DFT results

We ran DFT (r2SCAN) on Ga₆AlP₆Sb (R3m) (remark: doubtful: the gap is so narrow that the bands may be inverted) and found that its directionally averaged hole effective mass (harmonic mean) is 0.221 m₀. We ran vdW-DF-cx on BaSrRhH₅ (Imm2) (-1.2% axial strain in the [100] direction) (remark: doubtful) and found that its directionally averaged hole effective mass (harmonic mean) is 1.581 m₀. We ran rev-vdW-DF2 on ordered Mg₀.₅Cd₀.₅Sn₂O₃ (Pm) and found that its directionally averaged hole effective mass (harmonic mean) is 1.641 m₀. When BaHOI (P6₃mc) is calculated with MS-B86bl, the directionally averaged hole effective mass (harmonic mean) is 1.315 m₀. We ran DFT-PBEsol on ordered Ba₀.₅Sr₀.₅GaF₅ (Imm2) (remark: doubtful) and found that its directionally averaged hole effective mass (harmonic mean) is 2.573 m₀. When C₄H₅N₃S (P1̄) is calculated with GLLB-SC (remark: doubtful), the directionally averaged hole effective mass (harmonic mean) is 5.125 m₀. When CAsF₅N₂OTe₂ (P2₁/c) is calculated with r²SCAN+D3(BJ) (remark: doubtful), the directionally averaged hole effective mass (harmonic mean) is 3.411 m₀. When Ba₂In₂O₅ (Ima2) is calculated with mTASK (remark: doubtful), the directionally averaged hole effective mass (harmonic mean) is 0.701 m₀. When BaAl2B2O7 (Cmcm) is calculated with r²SCAN+rVV10, the directionally averaged hole effective mass (harmonic mean) is 2.392 m₀. When C₆H₂B₂Cl₂Se₄ (P1̄) (-2% (001) biaxial strain) is calculated with HSE06+D3(BJ) (remark: doubtful), the directionally averaged hole effective mass (harmonic mean) is 2.240 m₀. We ran DFT-PBEsol on ordered Ga₀.₃₇₅Al₀.₆₂₅P₀.₈₇₅As₀.₁₂₅ (R3m) (-1.5% (0001) biaxial strain) and found that its directionally averaged hole effective mass (harmonic mean) is 0.367 m₀, its elastic strain energy is 5.681 meV atom⁻¹ and its average in-plane stress (tensile positive) is -2.926 GPa. When PbAu₂SiSe₄ (I222) (in the BaAu₂SiSe₄ lattice) is calculated with MS0, the directionally averaged hole effective mass (harmonic mean) is 0.714 m₀. When γ-Ni₂SiO₄ (uniaxial [111] strain of -1.5%, laterally clamped) is calculated with DFT-PBEsol (remark: doubtful), the directionally averaged hole effective mass (harmonic mean) is 1.454 m₀. We ran SCAN on normal spinel MgAl₂O₄ (-1.5% (110) biaxial strain) and found that its directionally averaged hole effective mass (harmonic mean) is 1.874 m₀. We ran DFT (r2SCAN) on MgTiGe₂O₇ (C2) (remark: doubtful) and found that its directionally averaged hole effective mass (harmonic mean) is 1.575 m₀. When GaBN2 (P-4m2) (+1% uniaxial strain along [110]) is calculated with DFT (r2SCAN) (remark: doubtful: the result may have an error that comes from the set-up or the analysis), the directionally averaged hole effective mass (harmonic mean) is 0.567 m₀.